First-principles data

HfZr2TiN2 [Amm2], (010) surface, 15.2 Å film | DFT (PBEsol) | DOS within ~0.2 eV of E_F 0.750 states/eV per atom
CMo, film with its surfaces parallel to the (101̄0) planes, t ≈ 10 Å, outermost C atoms replaced with As | r2SCAN meta-GGA | DOS within ~0.2 eV of E_F 0.562 states/eV per atom
Cu₃Ni₂ [Immm] | revPBE (remark: doubtful) | DOS within ~0.2 eV of E_F 0.749 states/eV per atom
In, (001) film, about 7 Å thick | DFT (PBEsol) (remark: doubtful) | DOS within ~0.2 eV of E_F 0.344 states/eV per atom
AuCu₂Sn [Cmcm] | AM05 | DOS within ~0.2 eV of E_F 0.272 states/eV per atom
CsCl-type RuSi [Pm3̄m], (110) surface plane, 10.3 Å thick layer | DFT (PBEsol) | DOS within ~0.2 eV of E_F 0.345 states/eV per atom
Ge₂Pt [Pnnm], (100) surface plane, 14.4 Å thick layer | rSCAN | DOS within ~0.2 eV of E_F 0.411 states/eV per atom
Hf₃Sb [P6₃/mmc], (0001) surface plane, 7.7 Å thick layer | DFT (PBEsol) | DOS within ~0.2 eV of E_F 1.089 states/eV per atom
Ir₃Pt [Pmmn], (001) surface plane, 10.9 Å thick layer | DFT (PBEsol) | DOS within ~0.2 eV of E_F 1.201 states/eV per atom
Mn3Ir, (0001) film, about 8 Å thick, with Al for the outermost Mn | PW91 | DOS within ~0.2 eV of E_F 0.914 states/eV per atom
Al₆LuTh [P6̄m2] | DFT (PBEsol) | DOS within ~0.2 eV of E_F 0.247 states/eV per atom
AuPZr₄ [P4/mcc], (101) surface plane, 6.2 Å thick layer | DFT (PBEsol) | DOS within ~0.2 eV of E_F 1.164 states/eV per atom
Cu [Fm3̄m] | DFT (PBE) | DOS within ~0.2 eV of E_F 0.306 states/eV per atom | avg. Fermi velocity v_F 10.79 10⁵ m/s
CoIrNiSi₆ [I4mm], (100) surface plane, 7.7 Å thick layer | DFT (PBE) | DOS within ~0.2 eV of E_F 0.333 states/eV per atom
HfSe₃TeZr [Pm] | DFT-LDA (remark: doubtful) | DOS within ~0.2 eV of E_F 0.170 states/eV per atom
Co₂NiSi₆ [P3̄m1], (112̄0) surface plane, 5.7 Å thick layer | DFT (PBE) | DOS within ~0.2 eV of E_F 0.534 states/eV per atom
NaCl-type SSc, (110) surface plane, 5.5 Å thick layer | r2SCAN+rVV10 | DOS within ~0.2 eV of E_F 0.597 states/eV per atom
NV₂ [I4₁/amd], (110) surface plane, 7.0 Å thick layer | DFT (PBE) | DOS within ~0.2 eV of E_F 0.939 states/eV per atom
GeSn [P6₃/mmc], (101̄0) surface plane, 7.1 Å thick layer | r2SCAN meta-GGA (remark: doubtful) | DOS within ~0.2 eV of E_F 0.452 states/eV per atom
GeSb2Se2Te2 [R-3m], (11-20) surface, 8.5 Å film | DFT (PBE) | DOS within ~0.2 eV of E_F 0.303 states/eV per atom
AuPd, film with its surfaces parallel to the (112̄0) planes, ≈7-Å-thick layer, film plane {110} in the underlying cubic frame, outermost Pd exchanged for Ni | DFT (PBE) | DOS within ~0.2 eV of E_F 0.830 states/eV per atom | electron spin polarization in an energy window around E_F -55.13 % | highest spin magnetic moment among all atomic sites 0.869 Bohr magnetons
As₃Mg₂Sn₂ [R3m], (112̄0) surface plane, 6.1 Å thick layer | DFT (PBEsol) | DOS within ~0.2 eV of E_F 0.259 states/eV per atom
Ga₂LiRu, film with its surfaces parallel to the (110) planes, t ≈ 11 Å, outermost Ga atoms replaced with Si | RPBE | DOS within ~0.2 eV of E_F 0.447 states/eV per atom
STeTi [P3m1], free-standing 2D crystal, 2 ML | DFT-LDA (remark: doubtful) | DOS within ~0.2 eV of E_F 0.397 states/eV per atom